Calculated properties

RPBE predicts that AlN in P63mc (WZ, [0001] tension, other σij = 0) (remark: the same calculation in r2SCAN missed its lab check) has a theoretical tensile strength, taken at the first true-stress peak of 35.5 GPa. HSE06 on r2SCAN geometries predicts that GaN in P63mc (B4 phase, fixed isotropic pressure 8 GPa, tensile axis [2-1-10], all other stresses relaxed, hydrostatic state as the reference for stress and strain) (remark: not checked against measurements) has a tensile σ_ideal (estimated at r2SCAN ε_peak) of 40.2 GPa. PBEsol gives the Σ3 (111)[1-10] symmetric tilt grain boundary in CsCl-type NiAl (tension normal to the boundary at 0 K, lateral lattice fixed, 32-site bicrystal, minimum width 4.0 Å, boundary spacing 14 Å, 450 eV cutoff) (remark: not checked against measurements; usually a few % past an instability) an ideal tensile strength σ_max (peak normal stress) of 24.7 GPa. r2SCAN predicts that Mo in Im-3m (under a constant hydrostatic pressure of 4 GPa, in tension along [100], other stresses relaxed, stress and strain counted from the hydrostatic state) (remark: not checked against measurements) has a theoretical tensile strength, taken at the first true-stress peak of 32.6 GPa and an engineering tensile strain at peak stress of 12.5 %.